Simulation summary

Formula  Space group  Functional  Intraband plasma frequency [eV]  RMS Fermi velocity [×10⁵ m/s]  ρ_0λ product [×10⁻¹⁶ Ω m²]  Minimum plasma frequency [eV]  Maximum Drude plasma frequency [eV]  ρλ product along the best axis [×10⁻¹⁶ Ω m²]
MgPt₄Sc₃  P4/mmm  DFT-r2SCAN  6.88  7.91  8.57  6.79  7.07  8.00
Ba2AuGa4Ge3  P-4m2  DFT-r2SCAN  3.71  5.55  23.6  1.45  4.43  17.3
AgAu₂Ge  P4/mmm  DFT-r2SCAN  6.74  10.4  11.7  6.54  7.11  9.88
Ca₃Ni₄Sn₂  C2/m  DFT-r2SCAN  3.60  4.14  17.7  1.80  5.07  10.3
InLaPt₄  Cmmm  DFT-r2SCAN  4.30  6.41  18.0  4.12  4.60  15.9
NbPt₇  C2/m  DFT-r2SCAN  3.73  3.48  13.6  3.32  4.07  11.8
Au₁₅In₂Sr₂  R3̄m  DFT-r2SCAN  4.40  6.31  17.4  3.98  5.15  13.6
AgAlV  P4/nmm  DFT-r2SCAN  4.60  5.46  14.1  1.72  5.50  9.92
Ti2Se3  C2/m  DFT-r2SCAN  1.56  2.06  45.1  1.40  1.66  42.2
CrO₆Rh₂  P4₂/mnm  DFT-r2SCAN  2.15  2.69  33.7  2.07  2.19  33.4
AlCa₂Pt₃Si₄  P4̄m2  DFT-r2SCAN  5.17  7.27  13.8  3.92  5.69  11.8
CuO₁₂P₃V₂  C2  r2SCAN+U  0.31  0.48  261  0.18  0.47  130
Ga₃N₃Ta₄Y₂  C2/c  DFT-r2SCAN  2.67  3.65  26.7  2.13  3.07  21.4
As₂BiS₃Sc₆  C2/m  DFT-r2SCAN  3.38  4.75  21.5  2.73  3.99  16.5
CoSnZn  P2₁/m  DFT-r2SCAN  4.97  6.35  15.0  4.26  5.51  12.6
CaGaRhSr  R3m  r2SCAN+rVV10  4.02  5.35  17.2  3.49  4.27  16.1